Computed values

1. MgO (Fm-3m), B on Mg's site next to Li on Mg's site, in its lowest form at each charge: HSE06 hybrid DFT (remark: the supercell may bias an open shell's anisotropy; a charge isn't stable at this strain; not checked against measurements) defect level (0/-1) above E_v with +2% biaxial strain in the (001) plane, in the energetically preferred orientation 6.323 eV